Computed values

crystal; symmetry; case; functional; remark; result; measured
EuPtSn2Si; I4mm; -; PET-OMat-S (machine-learned potential); -; lowest ω_opt(Γ) (< 0 if imaginary) 59.32 cm-1; -
Sr5MgO6; C2/m; +3% (100) biaxial strain; DFT (r2SCAN); -; "lowest ω_opt(Γ) (< 0 if imaginary) -133.3 cm-1; mean clamped-ion dielectric constant 3.533; direction-averaged n(0) 1.880"; -
PtSeSO8; Cm; -1.6% (010) biaxial strain; PET-OMat-S+D3(BJ) (machine-learned potential); -; lowest ω_opt(Γ) (< 0 if imaginary) 70.05 cm-1; -
BaPtZn; P6_3/mmc; +2% [11-20] uniaxial strain; PET-OMat-S (machine-learned potential); -; lowest ω_opt(Γ) (< 0 if imaginary) 43.56 cm-1; -
LuZr4; I4/m; -; PET-OMat-S (machine-learned potential); -; lowest ω_opt(Γ) (< 0 if imaginary) 90.41 cm-1; -
GaGe2Sb; I-42d; under 3 GPa; DFT (r2SCAN); -; lowest ω_opt(Γ) (< 0 if imaginary) 59.31 cm-1; -
TiNb5; Cmmm; -; HSE03; -; lowest ω_opt(Γ) (< 0 if imaginary) 60.07 cm-1; -
open-framework Si (Si24); Cmcm; +0.5% (010) biaxial strain; EDIP (force field); -; lowest ω_opt(Γ) (< 0 if imaginary) 19.44 cm-1; -
beta-Al2TiO5; Cmcm; +2.4% uniaxial strain along [010]; DFT (r2SCAN); -; "lowest ω_opt(Γ) (< 0 if imaginary) 151.0 cm-1; mean clamped-ion dielectric constant 3.862; direction-averaged n(0) 1.965"; unstrained Al2TiO5 (Cmcm): refractive index = 2.06 (at 589 nm, greatest principal value)
LaScPtSi2; I-4m2; -; PET-MAD-S 1.6 (machine-learned potential); -; lowest ω_opt(Γ) (< 0 if imaginary) 83.05 cm-1; -
MnPt; Pmma; -; hybrid DFT (HSE06); "not the ground state; doubtful"; lowest ω_opt(Γ) (< 0 if imaginary) 50.52 cm-1; -
CaRh2O6; P-31m; -; MACE-MPA-0 (machine-learned potential); -; lowest ω_opt(Γ) (< 0 if imaginary) 127.7 cm-1; -
MgY3N; Pm-3m; +3% (001) biaxial strain, out-of-plane dimension fixed; hybrid DFT (HSE06); -; lowest ω_opt(Γ) (< 0 if imaginary) 115.2 cm-1; -
TaTi2Ru3; P4/mmm; -; PET-MAD-S 1.6 (machine-learned potential); -; lowest ω_opt(Γ) (< 0 if imaginary) 88.11 cm-1; -
Ta4CuPtAl4; Amm2; -; DFT (r2SCAN); -; lowest ω_opt(Γ) (< 0 if imaginary) 86.51 cm-1; -
NaCuSe; Cmcm; under 2 GPa; DFT (PBEsol); -; "lowest ω_opt(Γ) (< 0 if imaginary) 38.62 cm-1; mean clamped-ion dielectric constant 7.088; direction-averaged n(0) 2.662"; -
metacinnabar (HgS); -; +3% (001) biaxial strain; DFT (PBEsol); -; lowest ω_opt(Γ) (< 0 if imaginary) 149.8 cm-1; -
HgIn2PbBr4; C2/m; -; DFT (PBEsol); -; lowest ω_opt(Γ) (< 0 if imaginary) 16.68 cm-1; -
La3ZnN; P4/mmm; -; PET-OMat-S (machine-learned potential); -; lowest ω_opt(Γ) (< 0 if imaginary) 71.42 cm-1; -
Hf2ZnNi3Al2; P-4m2; -; DFT (PBEsol); -; "lowest ω_opt(Γ) (< 0 if imaginary) 54.34 cm-1; phonon-limited basal-plane resistivity at 300 K 42.23 uOhm cm; phonon-induced electrical resistivity in the c direction at 300 K 44.75 uOhm cm; electron-phonon mass enhancement parameter λ 0.638; conduction-electron mean free path at 300 K 3.538 nm"; -
HfTaNiSi3; Amm2; -; MACE-MPA-0 (machine-learned potential); -; lowest ω_opt(Γ) (< 0 if imaginary) 92.67 cm-1; -
BeAg2TiS4; I-42m; uniaxial [100] strain of -3%, laterally clamped; PET-OMat-S (machine-learned potential); -; lowest ω_opt(Γ) (< 0 if imaginary) 47.20 cm-1; -
Ga5PAs2Sb2; Imm2; -; DFT (PBEsol); -; "lowest ω_opt(Γ) (< 0 if imaginary) 50.42 cm-1; isotropic average of the lattice thermal conductivity tensor at 300 K 17.25 W/mK; orientation-averaged phonon thermal conductivity at 300 K for isotopically pure material 17.56 W/mK"; -
SrThI6; R-3; -; SG4; -; lowest ω_opt(Γ) (< 0 if imaginary) 25.19 cm-1; -